Simulation summary

Crystal & Symmetry & System & expt. & Theory & Remark & Result \\
\hline
alpha-stannous oxide & - & freestanding sheet, 1L & SnO (P4/nmm): electron affinity 3.8 eV (printed film about 4 nm thick, UPS) & DFT-LDA & - & CBM depth below vacuum 2.47 eV \\
AlLiSi2Y (100) & #44 & 4.0 Å thin film & - & GGA-PBEsol & - & N(E) within ~0.2 eV of EF 0.559 states/eV per atom \\
Al3CoIrPt & #99 & - & - & PET-OMat-S (machine-learned potential) & - & mean atomic volume 13.4 A^3/atom \\
C2ScTa (11-20) & #166 & 4.8 Å thin film & - & RPBE & doubtful: it includes the strain energy of another functional's geometry & surface formation energy 3.23 J m⁻² \\
Ag3Ni & #221 & - & - & GGA-PBEsol & doubtful & N(E) within ~0.2 eV of EF 0.528 states/eV per atom \\
rhombohedral indium(II) selenide & - & freestanding sheet, 1L & - & rev-vdW-DF2 & - & hole effective mass mh* harmonically averaged over directions 3.753 mₑ \\
rutile tungsten(IV) oxide (100) & - & 7.4 Å thin film & - & DFT-LDA & - & mean distance to the closest neighbouring atom 1.930 angstrom; slab thickness between the outermost nuclei 7.550 angstrom; minimum atomic pair distance r_min 1.886 angstrom \\
Ag3Au (0001) & #194 & 9.4 Å thin film & - & GGA-PBEsol & doubtful & N(E) within ~0.2 eV of EF 0.219 states/eV per atom \\
sphalerite zinc(II) selenide (110) & - & 5.9 Å thin film & ionisation energy 6.82 eV ((110) face, photothreshold) & GGA-PBE & - & E_vac − E_VBM 5.55 eV \\
NaCl-type caesium iodide (001) & - & 11.7 Å thin film & CsI (Pm-3m): ionisation energy 6.45 eV (photoelectric threshold) & DFT-LDA & - & E_vac − E_VBM 5.63 eV \\
orthorhombic ZnSiN2 & Pna21 & Ga substituting for Si, 25% Ga & - & r2SCAN+rVV10 & doubtful & net spin magnetic moment per cell 0.949 μ_B \\
AlCu (11-20) & #187 & 13.8 Å thin film & - & GGA-PBE & - & WF 4.11 eV \\